At the LAK ΔSCF on r2SCAN geometries level, an added Al atom (bonded to 1 O at 1.81 Å and 3 N at 1.84 to 1.93 Å; 0.3 Å outside the electrode's outer plane) at Al on Ta's site (0.3 Å outside the electrode's outer plane) in a stack of TaN(001)/monoclinic HfO2(001)/TaN(001) (remark: atoms' shifts narrowly missed their lab check; one small model of the interface; the stack has a lower, rebuilt form; includes a wider rearrangement of the stack; the oxide's binding energies are probably too high) shows a Fermi-level-referenced Al 2p binding energy (calibrated with one measured line) of 74.23 eV.
At the r2SCAN on r2SCAN+rVV10 geometries level, a B atom (in BCl; bonded to Cl, and to 3 O of the surface) of the adsorbed product of the step O-H* + O-BCl2* → (O)2BCl* + HCl (earlier: BCl3 binds at O-H and loses Cl as HCl) on (0001)-oriented α-Al2O3 with its surface hydroxylated to 15.3 bridging OH per nm² (coverage 0.73 per nm²) (remark: the product may have lower forms) shows an atoms-in-molecules (AIM) charge on B in the ground state of 2.31 e, a Bader charge of B with the core hole (hole charge included) of 1.70 e and a core-hole-induced increase in the adsorbate's Bader electron count (overestimates CT) of 1.09.
At the r2SCAN+rVV10 level, one Cs atom on free-standing monolayer 1T-HfSe2 with one Se vacancy in the upper face (where it lands from above, in a periodic sheet of 47 atoms) shows a top filled electronic level, measured from the vacuum level on the side where the atom sits of -4.04 eV and an ε_LUMO relative to E_vac on the atom's side of -3.95 eV.
According to r2SCAN molecular dynamics, one impact of a neutral 25 eV Ar atom on α-quartz SiO2(0001) with 9.7 geminal silanols per nm², after 6.3 exchanges per nm² of OH for F (incident along the normal, aimed at a point 0.1 Å from the highest Si atom, on a line that passes 1.10 Å from F 0.1 Å above the top and 1.50 Å from O 0.4 Å below the top, slab at 0 K, depths below the host's highest atom, negative above it) (remark: one trajectory, not a mean) has a depth coordinate of the projectile at time 81.1 fs of -0.77 Å, a depth coordinate of the projectile at time 108.1 fs of -1.28 Å, a depth coordinate of the projectile at time 135 fs of -1.83 Å, a depth coordinate of the projectile at time 160.3 fs of -2.36 Å and a depth coordinate of the projectile at time 186.3 fs of -2.90 Å.
According to LAK on r2SCAN geometries, an O atom (bonded to 2 Ga and 2 Zn; to 1 Ga and 2 Zn without the defect; 2.67 Å from the defect) at interstitial H (charge -1; as a hydroxyl; nearest metals Zn at 2.3 Å, Zn at 2.4 Å, Zn at 2.6 Å, Zn at 2.7 Å and Ga at 3.0 Å) in amorphous gallium-zinc oxide (1:2 Ga:Zn) (remark: such values missed their lab check; a learned potential made the glass; metals trap two of the electrons, and in HSE06 such forms are almost never as stable as charge +1; includes a lasting rearrangement of the glass) has a ¹⁷O quadrupolar coupling constant C_Q of 1.70 MHz.
At the HSE06 level, Pt on Si's site near the interface of pseudomorphic Si0.75Ge0.25 on Si(001) (1.9 Å into the Si from interface 1, at a site bonded to 4 Si) (remark: one site in one model) shows a total spin magnetization in charge state +1 of 1 μ_B, a d(Pt–Si), shortest bond of the Pt atom, q = +1 of 2.348 Å, an intrinsic atomic orbital charge, Pt atom, q = +1 of 0.27 e and a highest Hirshfeld atomic spin density, on Pt, q = +1 of 0.21 μ_B.
At the rev-vdW-DF2 level, the surface reaction Al(CH3)2Cl* → Al(CH3)2* + Cl* over η2-CuAl(001) (Al/Cu termination, b < c < a setting) shows a TS Al···Cl distance (bond cleavage) of 3.79 Å, a magnitude of the TS imaginary frequency with the slab atoms held fixed of 33 cm⁻¹, a Q_ads^TS (Bader, net) of -0.45 e and a change in forward activation energy on including zero-point energy of -0.02 eV.
At the detailed balance with unit sticking on RPBE//rev-vdW-DF2 level, SiH3Br(ads) on the mixed Sc–Si termination of ScSi(010) (unit cell edges c < a < b) (remark: the same calculation in rev-vdW-DF2 missed its lab check on binding energies; some starts fell apart, so it may be short-lived) shows a log10 of the rate constant for desorption in s⁻¹ at 200 °C of 6.2, a log10 of the rate constant for desorption in s⁻¹ at 300 °C of 7.9 and a log10 of the rate constant for desorption in s⁻¹ at 400 °C of 9.1.
According to DD-PBE0 on HSE06 geometries, a complex of La replacing Hf and F replacing O in monoclinic hafnium(IV) oxide (P21/c) (charge -1, spin 1/2, on the O site with 3 Hf at a mean 2.08 Å, about C1 symmetry, nucleus: Hf with 7 O at 2.04 to 2.25 Å, 5.62 Å from the atom with the most spin) (remark: hardly checked against measurements for such a metal; this charge is never the stable one; the orbital term is left out, and may be large; the isotropic part lacks core polarization) has a Hf-177 isotropic HFCC of 17.4 MHz and a ¹⁷⁷Hf dipolar HFC A_dip (A∥ = A_iso + 2A_dip) of -0.43 MHz.
At the rev-vdW-DF2 level, the reaction (Cp)* → cyclo[CCHCHCHCH]* + H* on Mo/N-terminated β-Mo2N(001) (remark: this method missed its lab check) shows an energy barrier for the surface reaction from the adsorbed initial state of 0.61 eV.
According to HSE06 on r2SCAN+rVV10 geometries, Al0.75Sc0.25N, layered hexagonal, buckling suppressed by constraint, cation-site dopants Mg (4.17%) and Hf (4.17%) (stress-free, one quasi-random Al32Sc12Hf2Mg2N48 cell) (remark: not checked against measurements) has a VBM relative to wurtzite, aligned at the anions of 1.11 eV and a CBM offset from the wurtzite phase with alignment at the anions of -0.29 eV.
At the r2SCAN level, a complex of a H interstitial defect and Mg replacing Al in aluminium nitride (net spin 0 μB at charge 0 and 1 μB at charge -1, in a metastable form at charge -1) (remark: one charge is never the lowest (negative U)) shows a configuration-coordinate difference ΔQ between the q = 0 and q = -1 equilibrium geometries of 1.67 amu^½ Å and a peak atomic displacement for the 0/-1 charge-state pair of 0.80 Å.
According to HSE06 ΔSCF on r2SCAN geometries, an O atom (of a hydroxyl; neighbours In at 2.23 Å (which has 5 O), In at 2.25 Å (5 O), In at 2.29 Å (6 O); H at 0.993 Å; 0.99 Å from the defect) at interstitial H (charge +1; as a hydroxyl; nearest metals Zn at 2.3 Å, In at 2.6 Å, In at 2.7 Å, In at 2.8 Å and In at 3.0 Å) in amorphous indium-zinc oxide (2:1 In:Zn) (remark: a learned potential made the glass; without the cell's charged background, about 0.2 eV higher per unit of positive charge) has an O 1s core-level shift (CLS) from the mean O binding energy in the pristine film of 1.35 eV.
At the RPBE ΔSCF on r2SCAN+rVV10 geometries level, an F atom (in FS; bonded to S) of reacted SF6 (split into FS (on Ta) and 5 × F (on Ta)) on bare Ta(110) (coverage 0.81 per nm²) (remark: its lab check passed, but had no case like this; other products may be lower) shows a F 1s BE (vs. EF, one-point calibration to experiment) of 683.51 eV.
According to PBEsol, La-doped polar orthorhombic Hf0.25Zr0.75O2 (Pca2₁) with La on 6.25% of cation sites and charge-compensating vacancies on 1.56% of O sites (stress-free, one quasi-random Zr23Hf7La2O63 cell, single domain, axis 1 the long one and 3 along the polarization as counted from fluorite) (remark: not checked against measurements) has a piezoelectric charge constant d33 of -2.7 pm/V, a piezoelectric charge constant d31 of -2.3 pm/V, a piezoelectric charge constant d32 of -3.2 pm/V, a piezoelectric charge constant d15 of -3.9 pm/V, a piezoelectric charge constant d24 of 8.6 pm/V and a d33,f piezo coefficient of a clamped thin film (c-axis direction) of -4.56 pm/V.
According to RPBE on rescaled r2SCAN geometries, an extra C atom in amorphous MoN (in one cell, at the most stable site, with nearby atoms Mo 2.06, Mo 2.12, Mo 2.16, Mo 2.18, Mo 2.22, Mo 2.31 Å away, without zero-point energy) (remark: not checked against measurements; a most stable site has a host atom moved to another place, and a lower one may have been missed; a learned potential made the glass) has a dissolution energy at the most stable site, per atom, with diamond as reference of 0.56 eV.
At the r2SCAN level, O-deficient site (V_O) with added N close to the a-HfO2/a-SiO2 interface (5.5 Å into the amorphous HfO2 from interface 1) (remark: one site in one model; a lower structure may be missing; not checked against measurements) shows a N binding energy with EF at midgap of a-HfO2 (free-atom reference, positive = bound) of 4.56 eV.
According to HSE06-D3(BJ)//r2SCAN+rVV10 with a ωB97M-V cluster correction, the reaction SiH3* → SiH2* + H* (decomposition of an adsorbed fragment; the group's H moves to a surface C atom that is two bonds from its site) at two neighbouring top atoms (C-SiH3 and bare C) on otherwise H-covered diamond(111) (0.88 nm² cell) (remark: r2SCAN+rVV10 missed its lab check on barriers) has a barrier height ΔE‡ of 0.65 eV and a reverse barrier height of 1.11 eV.
At the binary-encounter-Bethe (BEB) theory on G0W0 levels//ωB97X-D3(BJ) level, gaseous Pt(NH2)(acac) (name: (acetylacetonato)(amido)platinum) (remark: not checked against measurements) shows a peak value of the total electron ionisation cross-section Q_ion of 26.9 Å² and an electron energy at the peak of the ionisation cross section of 76 eV.
According to r2SCAN, C hopping between interstitial positions in cubic boron monoarsenide (path: the lowest for long-range travel, charge 0) (remark: a change of spin could lower the barrier; not checked against measurements) has a diffusion energy barrier of 1.05 eV, a volume of migration, defined as +∂Em/∂p of 0.4 Å³, a dE_m/dε for in-plane biaxial strain, (001) plane (ε > 0 in tension, min. over orientations) of -53 meV/%, a strain derivative of the migration barrier for biaxial strain in the (001) plane (tensile positive), maximum over orientations of 87 meV/%, a lowest (signed) strain coefficient of the migration energy among orientations, under uniaxial tension along [110] of -99 meV/% and a maximum strain derivative of the migration barrier over orientations, uniaxial stress along [110] (tensile strain positive) of 64 meV/%.
At the rev-vdW-DF2 level, subsurface nitrogen occupying an interstitial position in Si-terminated ZrSi2(021) (axes c < a < b, the most weakly bound atom of an adsorbed layer of 9.8 N atoms/nm² (6 per cell), with the others left on the surface, most stable site 2.58 to 5.16 Å deep) (remark: the layer reconstructs the surface, and other reconstructions may be lower) shows a vertical offset of N above the highest atoms of the clean substrate of -3.30 Å, a shortest N–Si distance of 1.85 Å, a shortest N–Zr distance of 2.15 Å, a distance between N and its nearest N neighbour in the adsorbed layer of 3.94 Å and a partial charge on N from Bader analysis of -2.05 e.
According to transition-state theory with Eckart tunneling on ωB97M-V//ωB97X-D3(BJ), the gas-phase ligand exchange Ir(hfac)(CO)2 + AlCl3 → IrCl(CO)2 + Al(hfac)Cl2 (hfac: hexafluoroacetylacetonate) (remark: not checked against measurements; overstated, as the saddle lies below the reactants) has a log10 of the high-pressure-limit rate constant (cm³ molecule⁻¹ s⁻¹) at 100 °C of -9.7, a log10 of the high-pressure-limit rate constant (cm³ molecule⁻¹ s⁻¹) at 200 °C of -10.2, a log10 of the high-pressure-limit rate constant (cm³ molecule⁻¹ s⁻¹) at 300 °C of -11.1 and a log10 of the high-pressure-limit rate constant (cm³ molecule⁻¹ s⁻¹) at 400 °C of -11.8.
According to HISS, a complex of a Ga-site vacancy and In replacing Ga in gallium mononitride (net spin 2 μB at charge +1 and 3 μB at charge 0) (remark: the same atoms are lower as another defect; may be a broken-symmetry spin state; the spin is unsure; this method missed its lab check) has a trap level Et − Ev (+1/0) of 1.23 eV and a trap depth Ec − Et (+1/0) of 2.83 eV.
According to RPBE//r2SCAN+rVV10, the etch step (*As)(*AsH)(*F)InF2 → the surface without it + InF3(g) (InF3 leaving; once the site has reacted with 3 HF) on adsorbate-free InAs(110) (1.57 nm² cell) (remark: not checked against measurements; it's only for a move to another site; the saddle may be that of another motion) has a ΔE‡ of 0.70 eV, an ETS − E_products(ads) of 0.94 eV and an Ea,overall (largest rise from any state to a later one, incl. desorption) of 1.40 eV.